Simulation summary

compound  system  method  remark  q_Bader(Fe) [e]  total Bader charge of the ligands [e]  outward atomic displacement of Fe [Å]  shortest Fe–surface bond length [Å]  number of remaining Fe–surface bonds
FeF3(01-12) at its fivefold site  top Fe atom (originally bonded to 5 F) carrying 2 Cl (the surface has 2 F fewer), 1.33 nm² cell  r2SCAN+rVV10  a state may be metastable  1.97  -1.05  0.18  1.89  4